1. rhombohedral Be2KBO3F2 [No. 155], at p = 5 GPa: PBEsol (remark: without LO-TO splitting) highest phonon wavenumber at q = 0 (without LO–TO splitting) 1304 cm⁻¹